DFT results

Se5Te (space group No. 5), ε_biax = +3% in the (010) plane by PBE+D3(BJ) → maximum first-shell Te–neighbour separation r_max 2.686 Å, out-of-plane strain ε_⊥ for the (010) orientation -2.597 %
AgMnSnO4 (space group No. 26) by PBE+U → cell length a 3.068 Å, cell parameter along the b axis 5.980 Å, unit-cell parameter c 10.09 Å
PbSnS2 (space group No. 166) by B3PW91 → calculated direct band gap 0.740 eV
W2S3Se, 2D slab, uniaxially strained by +1.5% along a shortest lattice vector by DFT-PBEsol → calculated direct band gap 1.779 eV
WTaIr2Co4 (space group Amm2) by DFT (LDA) (remark: doubtful) → total magnetic moment per atom 0.00 Bohr magnetons per atom
NiAs-type BiNi (space group No. 194) by DFT-PBEsol → mean atomic volume 18.9 Å3/atom
RuPdNi2Si4 (space group Pm), +0.75% uniaxial strain along [010] by DFT-PBEsol → maximum first-shell Ni–neighbour separation r_max 2.446 Å, strain averaged over the two transverse directions -0.245 %
HgZnSSe (space group No. 25) by GW (G0W0@PBE) → calculated direct band gap 0.704 eV